Simulation summary

crystal, space group, observed, method, Heyd–Scuseria–Ernzerhof (HSE06) energy gap Eg [eV]
Na₅Mn₃F₁₂, P-1, -, HSE06, 2.09
BaMn₃O₄, I-42m, -, HSE06, 2.03
SrAcVTcO₆, P2₁/m, -, HSE06, 1.92
EuSO₄, Cmcm, -, HSE06, 3.64
Mn₃Cl₂, P-3m1, -, HSE06, 0.00
GaCrSe₃, P-3m1, -, HSE06, 0.56
FeOCl, Pmmn, band gap 1.9 eV, HSE06, 2.95
Pb₄Cu₃TcO₁₂, R3, -, HSE06, 0.59
Li₂CoTiO₄, C2, -, HSE06, 2.35
GaCrVO₄, Imma, -, HSE06, 1.71
K₃Cr₂AgAs₄, C2/m, -, HSE06, 0.92